{"formula": "Ge1 I4 Li2", "sg": "Fmm2", "xc": "r2SCAN meta-GGA", "heat of formation [eV/atom]": -0.9}
{"formula": "half-Heusler TiRuSb", "xc": "r2SCAN meta-GGA", "heat of formation [eV/atom]": -0.5}
{"formula": "Hg2 Na3 Pb2 Tm1", "sg": "P4/mmm", "xc": "r2SCAN meta-GGA", "heat of formation [eV/atom]": -0.3}
{"formula": "Al1 O8 Rh1 V2", "sg": "Cm", "xc": "r2SCAN meta-GGA", "heat of formation [eV/atom]": -2.3}
{"formula": "Cl2 Nb1 S2", "sg": "P-1", "xc": "r2SCAN+D4", "heat of formation [eV/atom]": -1.3}
{"formula": "Cu1 H1 S1", "sg": "P2/c", "xc": "r2SCAN+D4", "heat of formation [eV/atom]": -0.1}
{"formula": "Sn1 Zr7", "sg": "P4/mmm", "xc": "DFT-LDA", "heat of formation [eV/atom]": -0.2}
{"formula": "CsTaB2O6", "sg": "P-62m", "xc": "r2SCAN meta-GGA", "heat of formation [eV/atom]": -2.8}
{"formula": "Nd1 Sb1 Te3 Tm1", "sg": "Pmm2", "xc": "r2SCAN+rVV10", "heat of formation [eV/atom]": -1.4}
{"formula": "O6 Sn1 Ta2", "sg": "P-31m", "xc": "r2SCAN+rVV10", "heat of formation [eV/atom]": -2.7}
{"formula": "N2 Rb1 W1", "sg": "Fd-3m", "xc": "GGA-PBEsol", "heat of formation [eV/atom]": -0.5}
{"formula": "CsNbO2F2", "sg": "P31m", "xc": "r2SCAN meta-GGA", "heat of formation [eV/atom]": -3.1}